DFT results

Within PBEsol+D3(BJ), ordered AgZnAl0.5Ga0.5Te3 (#1) is found to have a computed band gap of 0.21 eV.
Within DFT-PBEsol, RaSnCl3F3 (P1) is found to have an energy of formation of -2.32 eV/atom.
Within PET-MAD-S 1.6 (machine-learned potential), ordered Ba0.5Sr0.25Ca0.25 (#99) is found to have a bulk modulus of 11 GPa.
LaCsSTe (#160) was studied in r2SCANh, where its computed smallest direct gap equals 2.923 eV.
Within DFT-HSE06, silver astatide (#216) (remark: without LO-TO splitting) is found to have a top optical phonon of 84 cm-1.
Within DFT-HSE06, ordered PtSi0.75Ge0.25 (#160) (remark: doubtful) is found to have a density of states within about 0.2 eV of the Fermi level of 0.125 states/eV per atom.
Sr2IrSnN2 (Pmmm) was studied in SCAN+rVV10, where its density of states within about 0.2 eV of the Fermi level equals 0.244 states/eV per atom.
calcium cadmium zinc sulfide (CaCdZnS3) (#8) was studied in DD-r2SCANH, where its computed band gap equals 3.85 eV.
ordered CuIn0.5Ga0.5Te2 (#82) (under biaxial strain of +0.75% in the (110) plane) was studied in MACE-MPA-0 (machine-learned potential) (remark: without LO-TO splitting), where its top optical phonon equals 177 cm-1.
Within optPBE-vdW, intermetallic Hf3Pd (#123) is found to have a density of states within about 0.2 eV of the Fermi level of 0.929 states/eV per atom and a mean Fermi velocity of 3.111 10⁵ m/s.
Sc2RuAgC (P4/mmm) was studied in SevenNet-0 (machine-learned potential), where its energy of formation equals -0.43 eV/atom.
Within DFT-PBEsol, ordered Ag2ZnIn0.5Ga0.5 (#65) (remark: without LO-TO splitting) is found to have a top optical phonon of 178 cm-1.
Within LDA+U, zinc-blende ZnS (#216) (under biaxial strain of +2% in the (110) plane) is found to have an energy relative to the unstrained cell of 6.816 meV/atom and a mean in-plane stress, positive in tension of 3.227 GPa.
Within PET-OMat-S (machine-learned potential), intermetallic MnCo2Ga3 (#123) (under biaxial strain of -3.6% in the (110) plane) is found to have an energy relative to the unstrained cell of 26.05 meV/atom and a mean in-plane stress, positive in tension of -10.02 GPa.
Within N12, MgZr3N (Pm-3m) (on the lattice of MgTi3N) is found to have a density of states within about 0.2 eV of the Fermi level of 0.342 states/eV per atom, a Drude plasma energy (mean over directions) of 4.412 eV and a resistivity times mean free path, ρλ (mean over directions) of 14.24 10⁻¹⁶ Ω m².
tantalum gold silicide (Ta2AuSi) (#123) was studied in PET-OMat-S (machine-learned potential), where its energy of formation equals -0.17 eV/atom.